DFT results

Crystal  Case  Functional  Remark  C_Q(⁷¹Ga) [MHz]
low-density amorphous structure of InGaZnO4 at 5.53 grams per cubic centimetre  Ga atom (bonded to 4 O; 3.99 Å from the defect) at an O vacancy holding two H (charge +2; as one H on metal and a hydroxyl; the missing O was bonded to 2 In, 1 Ga and 1 Zn; nearest metals Ga at 1.7 Å, Zn at 2.0 Å, In at 2.6 Å, In at 2.9 Å and Ga at 3.1 Å)  LAK on r²SCAN geometries  such values missed their lab check; a learned potential made the glass  -18.0